Calculated properties

With r2SCAN-D4//ωB97X-D3(BJ), we obtain for gaseous Ru(CH3)2F3 an energy of the doublet relative to the quartet of 46.2 kJ/mol.